{"compound": "RuBNP", "space_group": "P-6m2", "method": "SCAN", "electronic DOS in a window of about ±0.2 eV centered on the Fermi energy [states/eV per atom]": 0.496, "Fermi velocity averaged over the Fermi surface [10⁵ m/s]": 3.301}
{"compound": "WSSe", "space_group": "R3m", "system": "biaxially strained by -0.75% in the (0001) plane", "method": "GFN1-xTB (tight binding)", "cell volume per atom [Å³/atom]": 17.3}
{"compound": "B2 RuNb", "space_group": "Pm-3m", "method": "DFT-PBE", "electronic DOS in a window of about ±0.2 eV centered on the Fermi energy [states/eV per atom]": 1.615, "Fermi velocity averaged over the Fermi surface [10⁵ m/s]": 3.149}
{"compound": "SiGe5P8", "space_group": "Pm", "method": "DFT-r2SCAN", "remark": "doubtful: it includes the strain energy of another functional's geometry", "ΔEf [eV/atom]": 0.22}
{"compound": "Si5GeN8", "space_group": "Pm", "system": "biaxially strained by +3% in the (001) plane", "method": "DFT-r2SCAN", "length of lattice vector a [Å]": 7.889, "lattice constant b [Å]": 3.022, "c-axis length [Å]": 7.620, "crystallographic density Dx [g/cc]": 3.471, "average nearest-neighbor distance [Å]": 1.748, "shortest center-to-vertex distance in the Ge coordination polyhedron [Å]": 1.816}
{"compound": "CuSnO2", "system": "two-dimensional crystal, uniaxial strain εyy = +4.5%, y in-plane and ⊥ shortest lattice vector", "method": "DFT-PBEsol", "energy difference ΔE with respect to the unstrained lattice [meV/atom]": 8.291, "2D uniaxial stress σ (positive in tension) [N/m]": 1.959}
{"compound": "RuOsB4", "space_group": "Pmm2", "system": "biaxially strained by +2% in the (001) plane", "method": "rev-vdW-DF2", "electronic DOS in a window of about ±0.2 eV centered on the Fermi energy [states/eV per atom]": 0.220}
{"compound": "NaCr3Ni2O8", "space_group": "Cm", "method": "PBE+U", "cell volume per atom [Å³/atom]": 11.1}